At the DFT-r2SCAN level, tetragonal Au4Mg2Sr in I4/mmm, No. 139 shows a unscreened plasma energy of free electrons of 5.34 eV, a least unscreened plasma energy over polarisations of 5.25 eV, a lowest plasmon of 8.24 eV, a plasmonic quality −ε1/ε2 at 633 nm of 0.38, a sunlight absorbed by an opaque piece of 35 % and a daylight through a 10 nm film of 22 %.
According to DFT-r2SCAN, rhombohedral In6RhNiBa2 in R-3m, No. 166 has a unscreened plasma energy of free electrons of 2.36 eV, a least unscreened plasma energy over polarisations of 2.27 eV, a lowest plasmon of 10.95 eV, a plasmonic quality −ε1/ε2 at 633 nm of 0.23, a sunlight absorbed by an opaque piece of 41 % and a daylight through a 10 nm film of 22 %.
According to DFT-r2SCAN, hexagonal PbPdCa in P-62m, No. 189 has a unscreened plasma energy of free electrons of 3.69 eV, a least unscreened plasma energy over polarisations of 3.35 eV, a lowest plasmon of 10.29 eV, a sunlight absorbed by an opaque piece of 43 %, a daylight through a 10 nm film of 24 % and a width of hyperbolic range of 0.00 eV.
According to DFT-r2SCAN, tetragonal ZnPt4La2As3 in P-4m2, No. 115 has a unscreened plasma energy of free electrons of 3.75 eV, a least unscreened plasma energy over polarisations of 3.16 eV, a lowest plasmon of 13.37 eV, a sunlight absorbed by an opaque piece of 49 %, a daylight through a 10 nm film of 30 % and a width of hyperbolic range of 0.00 eV.
According to DFT-r2SCAN, orthorhombic Bi2CaTeO8 in Cmmm, No. 65 has a unscreened plasma energy of free electrons of 2.01 eV, a least unscreened plasma energy over polarisations of 0.88 eV, a lowest plasmon of 1.61 eV, a width of clear window above plasmon of 0.32 eV, a sunlight absorbed by an opaque piece of 74 % and a daylight through a 10 nm film of 79 %.
At the DFT-r2SCAN level, orthorhombic Sn3PdLa in Cmmm, No. 65 shows a unscreened plasma energy of free electrons of 3.75 eV, a least unscreened plasma energy over polarisations of 2.08 eV, a lowest plasmon of 12.65 eV, a sunlight absorbed by an opaque piece of 43 %, a daylight through a 10 nm film of 24 % and a width of hyperbolic range of 0.00 eV.
At the DFT-r2SCAN level, tetragonal Zn2Au2Ba in P4/nmm, No. 129 shows a unscreened plasma energy of free electrons of 4.60 eV, a least unscreened plasma energy over polarisations of 3.68 eV, a lowest plasmon of 7.89 eV, a plasmonic quality −ε1/ε2 at 633 nm of 0.61, a sunlight absorbed by an opaque piece of 33 % and a daylight through a 10 nm film of 27 %.
At the DFT-r2SCAN level, cubic ScPtSr2O6 in Fm-3m, No. 225 shows a unscreened plasma energy of free electrons of 2.12 eV, a lowest plasmon of 1.03 eV, a width of clear window above plasmon of 2.61 eV, a sunlight absorbed by an opaque piece of 81 %, a daylight through a 10 nm film of 89 % and a mean interband ε2 from 800 to 2500 nm of 0.31.